Calculated properties

Task: estimate the DFT (r2SCAN) result for a Pb-on-Au substitution (Pb_Au) in alpha-AuTi (1 in every 16 substituted).
Answer: substitution energy 1.27 eV

Task: estimate the r²SCAN+D3(BJ)-ATM result for an Ag-on-Mg substitution (Ag_Mg) in C3Mg2 (space group C2/m, No. 12) (1 in every 24 substituted).
Answer: substitution energy 3.06 eV

Q: What does MACE-MPA-0 (machine-learned potential) give for Au substituting for Mg (site 1 of 3) in Mg3ZnO4 (space group Cm) (1 in 12)?
A: The substitution energy is 6.53 eV.

Q: What does DFT-LDA give for Mg substituting for Si in β-MoSi2 (space group P6222) (1 in 18) (remark: doubtful: it includes the strain energy of another functional's geometry)?
A: The substitution energy is 0.95 eV.

Q: What does DFT (r2SCAN) give for a Mg-on-In substitution (Mg_In) (next to 2 As and 2 Sb) in Al3As4In3Sb2 (space group P2, No. 3) (1 in every 6 substituted) (remark: doubtful)?
A: The substitution energy is 0.06 eV.

Task: estimate the DFT-LDA result for Se substituting for Te (site 3 of 4) in CdHg5S2Te4 (space group P3m1) (1 in 12) (remark: doubtful: it includes the strain energy of another functional's geometry).
Answer: substitution energy -0.38 eV

Task: estimate the DFT (r2SCAN) result for Cd substituting for Mg (next to 1 Ca and 11 Mg) in CaMg8 (space group I4/mmm) (1 in 24).
Answer: substitution energy -0.29 eV

Task: estimate the rVV10 result for a Mo-on-Sb substitution (Mo_Sb) (site 4 of 4) in Sb4Te3 (space group C2/m, No. 12) (1 in every 24 substituted).
Answer: substitution energy 1.04 eV

Q: What does DFT-LDA give for a Si-on-Al substitution (Si_Al) in AlGaS2Se (space group Cm, No. 8) (1 in every 6 substituted) (remark: doubtful: it includes the strain energy of another functional's geometry)?
A: The substitution energy is 2.69 eV.

Q: What does hybrid DFT (HSE06) give for a F-on-O substitution (F_O) in ClH2LiO (space group Pmma, No. 51) (1 in every 8 substituted) (remark: doubtful: it includes the strain energy of another functional's geometry)?
A: The substitution energy is 4.72 eV.

Task: estimate the PET-OMat-S (machine-learned potential) result for a Be-on-Pd substitution (Be_Pd) in MoSi2-type PdTi2 (1 in every 9 substituted).
Answer: substitution energy 1.40 eV

Q: What does DFT (PBEsol) give for a Ca-on-La substitution (Ca_La) (15-fold site) in La2SnZn5 (space group P21/m, No. 11) (1 in every 8 substituted)?
A: The substitution energy is 0.60 eV.

Q: What does DFT (r2SCAN) give for a Li-on-Ni substitution (Li_Ni) in Al4NiPtRu2 (space group P4/mmm, No. 123) (1 in every 4 substituted)?
A: The substitution energy is 0.92 eV.

Task: estimate the hybrid DFT (HSE06) result for an As-on-Al substitution (As_Al) (next to 1 N) in Al8C3N4 (space group R-3m, No. 166) (1 in every 24 substituted) (remark: doubtful: it includes the strain energy of another functional's geometry).
Answer: substitution energy 4.63 eV

Q: What does SevenNet-l3i5 (machine-learned potential) give for Ga substituting for Ca (6-fold site) in Ca5Ir3O12 (space group P-62m) (1 in 10)?
A: The substitution energy is 3.56 eV.

Q: What does PET-MAD-S 1.6+D3(BJ) (machine-learned potential) give for a S-on-Te substitution (S_Te) in BeCu2SnTe4 (space group I-4, No. 82) (1 in every 16 substituted)?
A: The substitution energy is -0.62 eV.